According to r2SCAN+rVV10, a surface Hf atom (bonded to 6 O, and to O of the adsorbate; 2.0 Å below the adsorbate-free surface's top heavy atom) beside reacted COS (turned into CHO2S (with OH from the slab, on Hf)) on HfO₂(1̄11) (monoclinic, hydroxylated, 2.3 terminal OH nm⁻² + 2.3 bridging OH nm⁻²) (coverage 0.76 per nm²) (remark: other products may be lower) has a d_min(Hf–O) of 2.07 angstrom, a longest Hf–O bond of 2.20 angstrom and a Hf–O bond length to the adsorbate of 2.21 angstrom.